DFT results

| crystal | system | functional | boron-11 quadrupole coupling constant (QCC) [MHz] | η | Voronoi spin population of the atom [electrons] | s-projected spin magnetization within the atom's PAW sphere [electrons] | spin-up minus spin-down p occupation in the atom's PAW sphere [electrons] |
|---|---|---|---|---|---|---|---|
| c-BN | defect pair of a N vacancy and N-site C, charge +1, spin 1/2, about Cs symmetry, nucleus: B with 3 N at 1.48 to 1.49 Å, 2.92 Å from the atom with the most spin, mean of 2 alike | HSE06 | 3.59 | 0.07 | 0.183 | 0.006 | 0.071 |